PBEsol gives the 180-degree domain wall lying in (110) in ferroelectric Pca21 Hf₀.₇₅Zr₀.₂₅O₂ (a twin that exchanges a and b, by the operation (b,-a,-c), cations ordered with one Zr in each 12-atom cell) (remark: not checked against measurements) a difference in polarization between the two sides of the wall, O staying in its cation tetrahedron of 108.8 μC/cm².